- β-Si3N4(0001) with 6.0 NH2 and 6.0 NH per nm², reaction N-H* + SiH2(NEt2)2 → N-SiH2(NEt2)* + HNEt2 (first ligand exchange), 1.50 nm² cell: transition-state theory on ωB97M-V//r2SCAN+rVV10 (remark: r2SCAN+rVV10 missed its lab check on barriers) common logarithm of the rate constant in s⁻¹ for the adsorbed reactant to cross the barrier at 100 °C -5.5, common logarithm of the rate constant in s⁻¹ for the adsorbed reactant to cross the barrier at 200 °C -1.8, common logarithm of the rate constant in s⁻¹ for the adsorbed reactant to cross the barrier at 300 °C 0.5, common logarithm of the rate constant in s⁻¹ for the adsorbed reactant to cross the barrier at 400 °C 2.2
- bare monoclinic HfO2(-111), reaction MoCl5 → MoCl4* + Cl* (dissociative adsorption), 1.31 nm² cell: transition-state theory on RPBE//r2SCAN+rVV10 (remark: r2SCAN+rVV10 missed its lab check on barriers) common logarithm of the rate constant in s⁻¹ for the adsorbed reactant to cross the barrier at 100 °C 9.0, common logarithm of the rate constant in s⁻¹ for the adsorbed reactant to cross the barrier at 200 °C 9.7, common logarithm of the rate constant in s⁻¹ for the adsorbed reactant to cross the barrier at 300 °C 10.2, common logarithm of the rate constant in s⁻¹ for the adsorbed reactant to cross the barrier at 400 °C 10.5